formula  case  method  remark  result
H migration along a Σ3 [1-10](112) symmetric tilt boundary of bcc-Nb  -  r2SCAN  this method missed its lab check  energy of substitutional H above the most favourable H configuration there 2.24 eV; energy of the H interstitial relative to the lowest-energy H configuration there 0.00 eV
H diffusion along the coincidence interface of Ru(0001) with Al-terminated α-Al2O3(0001)  matched at 3:1 surface cells, rotated by 30°, Al2O3 strained by -1.6% and -1.6%  r2SCAN  this method missed its lab check; an idealized interface; the cell's two interfaces act on each other across the thin layer  energy of substitutional H above the most favourable H configuration there 1.14 eV